Calculated properties

1. ScRh3 (Pm-3m), (111) surface, 4.5 Å film: r2SCAN+SOC surface energy σ 2.04 J/m²
2. Pu2Rh2In (P4/mbm), (100) surface, 3.7 Å film: PET-OMat-S (machine-learned potential) surface energy σ 1.18 J/m²
3. MgAgBi (001) surface (No. 129), 20.6 Å film: DFT (PBEsol) surface energy σ 0.34 J/m²
4. Cs2AgCl (001) surface (No. 63), 19.5 Å film: HISS (remark: doubtful: it includes the strain energy of another functional's geometry) surface energy σ 0.16 J/m²